Calculated properties

crystal  symmetry  method  effective mass of conduction electrons within the a–b plane [m₀]  effective mass of electrons along the crystallographic c axis [m₀]
NaAgGa$_2$S$_4$  I-4  r²SCAN  0.23  0.25